amorphous phase of Rh₃₅Ta₆₅, quenched from the melt / DFT-PBEsol (remark: a learned potential made the glass) / shortest distance from Rh to the nearest Rh 2.53 Å / shortest distance from Rh to the nearest Ta 2.40 Å / shortest distance from Ta to the nearest Ta 2.50 Å
corundum (alumina), H-Hf pair (Hᵢ–Hf(Al)), energetically preferred configuration in each charge state / DFT-HSE06 (remark: the pair may not be bound; not checked against measurements) / change in formation energy at a hydrostatic volume change of -1.5% (charge +2, Fermi level at the valence band top) 401 meV / change in formation energy at a hydrostatic volume change of +1.5% (charge +2, Fermi level at the valence band top) -396 meV / change in formation energy at -2% biaxial strain in the (001) plane (charge +2, Fermi level at the valence band top) 727 meV / change in formation energy at +2% biaxial strain in the (001) plane (charge +2, Fermi level at the valence band top) -292 meV / change in formation energy at -1% strain under uniaxial stress along [100] in the most favourable orientation (charge +2, Fermi level at the valence band top) 84 meV / change in formation energy at +1% strain under uniaxial stress along [100] in the most favourable orientation (charge +2, Fermi level at the valence band top) -75 meV
oxygen at an interstitial site near the junction of monoclinic-phase ZrO₂(001) and amorphous SiO₂, 2.4 Å into the monoclinic ZrO2 from interface 1, bonded to 1 O at charge +2, bonded to 1 Si + 1 Zr at charge -2 / DFT-HSE06 (remark: one site in one model; the defect moves or rebonds away from this site; this method missed its lab check; includes rebonding) / mass-weighted displacement ΔQ between the charge states (0/-2) 10.3 amu^½ Å
a-Ga-Zn-O (cation ratio Ga:Zn = 1:5), O atom (bonded to 2 Ga and 2 Zn; 3.88 Å from the defect) at an O vacancy holding two H (charge +2; as one H on metal and a hydroxyl; the missing O was bonded to 1 Ga and 3 Zn; nearest metals Ga at 1.8 Å, Zn at 1.9 Å, Zn at 2.5 Å, Ga at 3.2 Å and Zn at 3.2 Å) / HSE06 on r2SCAN geometries (remark: such values missed their lab check; a learned potential made the glass) / quadrupole coupling C_Q of ¹⁷O 2.06 MHz
Si₂N₂O (amorphous, surface groups per nm²: 1.7 NH₂, 3.4 OH, 3.4 NH), etch step (*NH)(*O)Si(OH)2 + H2O(g) → (*NH)Si(OH)3 + *OH (H2O breaking the Si-O back bond, with a neighbouring group of the surface as the proton's relay; once the site has reacted with 1 H2O), surface Si with pre-reaction bonds to O of 1.62, 1.63 and 1.66 Å and to N of 1.71 Å, of which the 1.66 Å one breaks, lateral cell area 1.18 nm² / HSE06-D3(BJ)//r2SCAN+rVV10 (remark: not checked against measurements; its edge-sharing tetrahedra may be unusually reactive; one patch of a glass that a learned potential made; one site of one small amorphous model; the surface is metastable, as it has a lower form) / reaction energy (from the separated reactants to the product) 0.45 eV
regular Ge-Ge bond with 2 added H atoms near the GeO₂/Ge(001) interface, model 2, at a depth of 0.0 Å in the Ge from interface 1 / HISS (remark: one site in one model; shallow levels aren't counted; the passivant doesn't stay bonded at the defect; the defect moves or rebonds away from this site) / stable charge with the Fermi level at the VBM of Ge 2 e / stable charge with the Fermi level at the CBM of Ge 0.00 e
hexagonal tantalum diboride in P6/mmm, vacancy-assisted Cr migration, on the Ta sublattice, in a pair with one Ta vacancy / DFT-r2SCAN / Bader charge of Cr (in the lowest state) 1.08 e / magnetic moment of Cr (in the lowest state) 2.76 μB / relaxation volume (in the lowest state) -6.3 Å³ / shortest Cr-B distance (in the lowest state) 2.40 Å / shortest Cr-Ta distance (in the lowest state) 3.09 Å
monoclinic hafnium oxide, vacancy-Sr pair (Vac(O)–Sr(Hf)), at the O site with 3 Hf neighbors (average distance 2.08 Å), spin moment 0 μB in the 0 charge state and 1 μB in the -1 charge state / HISS / mass-weighted displacement ΔQ between the charge states (0/-1) 3.59 amu^½ Å / largest displacement of an atom between the charge states (0/-1) 0.34 Å